Simulation summary

Task: estimate the r²SCAN with HSE06 band edges result for F on O's site in MgNb2O6 in Pbcn (site 8d at 0.08 0.12 0.59).
Answer: classical barrier for nonradiative hole capture in charge state 0 2.69 eV

Task: estimate the r²SCAN with HSE06 band edges result for a Mn-on-Mg substitution in double perovskite La₂MgTiO₆ (remark: further charges may be stable).
Answer: classical barrier for nonradiative hole capture in charge state +1 0.58 eV

Task: estimate the r²SCAN+rVV10 with HSE06 band edges result for a Ti-on-vanadium substitution in alpha-V₂O₅.
Answer: classical barrier height Eb for radiationless electron capture at defect charge 0 0.15 eV

Task: estimate the r²SCAN with HSE06 band edges result for N on O's site in scheelite-type KTcO4 in I41/a.
Answer: classical barrier height Eb for radiationless electron capture at defect charge 0 0.19 eV

Q: What does r²SCAN with HSE06 band edges give for a Mn-on-Te substitution in Ag₆W₃O₈(TeO₃)₄ in C2/c, No. 15 (site 8f at 0.08 0.36 0.04)?
A: The classical barrier height Eb for radiationless electron capture at defect charge 0 is 0.21 eV.

Task: estimate the r²SCAN+rVV10 with HSE06 band edges result for a Te antisite on the O site in Rb₅LiO₂Te in P4/mmm, No. 123.
Answer: classical barrier height Eb for radiationless electron capture at defect charge +1 0.24 eV and emission peak energy for radiative electron capture in charge state +1 0.79 eV

Task: estimate the r²SCAN with HSE06 band edges result for Nb on Sn's site in BiSnSbO6 in P-31c.
Answer: classical barrier for nonradiative hole capture in charge state 0 0.92 eV

Q: What does r²SCAN with HSE06 band edges give for a vanadium interstitial in Bi₄V₂O₁₁ in P-1, No. 2 (remark: further charges may be stable)?
A: The classical barrier for nonradiative hole capture in charge state +4 is 0.84 eV.